Calculated properties

Compound & Space group & Functional & ρλ product along the least favorable axis [×10⁻¹⁶ Ω m²] \\
\hline
La2PTe & R-3m & r²SCAN+rVV10 & 35.4 \\
Ca4Au9Al13 & P-6m2 & r²SCAN & 37.6 \\